Computed values

With r²SCAN, we obtain for tetragonal ordered MgTe₀.₅Se₀.₅ in P4/mmm ((1,1) superlattice) a density of 4.516 g/cm³, a mean distance to the nearest neighbour of 2.856 Å, a lattice constant a of 4.054 Å, a lattice constant c of 5.711 Å, a mean distance from Se to its 6 nearest neighbours of 2.863 Å and a mean distance from Te to its 6 nearest neighbours of 2.863 Å. Calculations on orthorhombic Pd₃ZnO₆ in Cmmm with r²SCAN (remark: doubtful: the gap is so narrow that the bands may be inverted) yield a mean electron effective mass of 0.56 electron masses. With r²SCAN, we obtain for orthorhombic Rb₂PN₅ in Fmmm a density of 2.818 g/cm³, a mean distance to the nearest neighbour of 1.769 Å, a lattice constant a of 7.454 Å, a lattice constant b of 8.931 Å, a lattice constant c of 9.629 Å and a mean distance from N to its nearest neighbour of 1.310 Å. With r²SCAN, we obtain for rhombohedral Zr₂BiSb in R3m ([0001] axis strained uniaxially by -0.75%) a volume of 26 Å³ per atom.